Calculated properties

Within GW (G₀W₀@HSE06), monoclinic calcium zinc phosphide Ca$_3$Zn$_2$P$_4$ (C2/m, no. 12) is found to have a calculated band-gap energy of 0.50 eV. Sr2Ag3Au2 (C2/m) was studied in r²SCAN, where its worst-axis ρ$_{0λ}$ equals 27.8 ×10⁻¹⁶ Ω m². tetragonal strontium palladium silver arsenide SrPdAgAs$_2$ (P4/nmm, no. 129) was studied in r²SCAN (remark: metallic, and in good metals electrons carry most of the heat), where its Pugh's ratio B/G equals 2.64, its compressional wave velocity equals 4.14 km/s, its transverse wave speed c$_T$ equals 2.08 km/s, its v$_m$ equals 2.33 km/s, its Debye temperature equals 251 K and its glass limit of κ$_{lat}$ equals 0.61 W m-1 K-1. monoclinic lithium vanadium fluoride LiVF$_6$ (C2/m, no. 12) was studied in r²SCAN, where its formation energy from the elements equals -3.04 eV per atom.